First-principles data

With AM05, we obtain for Ge5Sb3 in Pm-3m a density of states within about 0.4 eV of the Fermi level of 0.485 states/eV per atom and a highest zone-centre vibration of the computed cell of 160.3 cm⁻¹.

Calculations on monoclinic InGaAlN3 in #8 (+1.6% (010) biaxial strain, out-of-plane dimension fixed) with SevenNet-0 (machine-learned potential) yield an energy relative to the unstrained cell of 7.849 meV/atom and a mean in-plane stress, positive in tension of 6.016 GPa.

With HSE06, we obtain for trigonal CaInFeF6 in #156 a density of 3.962 g/cm³, a mean distance to the nearest neighbour of 2.037 Å, a lattice constant a of 5.772 Å and a lattice constant c of 4.717 Å.

Calculations on tetragonal Cs2MgH4 in #139 (ε_[100] = -0.8%, uniaxial) with SevenNet-l3i5+D3(BJ) (machine-learned potential) yield an energy relative to the unstrained cell of 0.150 meV/atom and a uniaxial stress, positive in tension of -0.315 GPa.

With r2SCAN, we obtain for trigonal SrCaNI in #164 a formation energy of -1.39 eV/atom.

With MACE-MPA-0 (machine-learned potential), we obtain for tetragonal CuZr3N4 in #139 a lowest optical phonon at the zone centre (negative if imaginary) of -136.1 cm⁻¹.

With r2SCAN, we obtain for Ba4Hf3O10 in I4/mmm a lowest optical phonon at the zone centre (negative if imaginary) of 51.90 cm⁻¹.

Calculations on orthorhombic SrZnHgAl2 in #63 with AM05 yield a calculated band gap of 0.00 eV.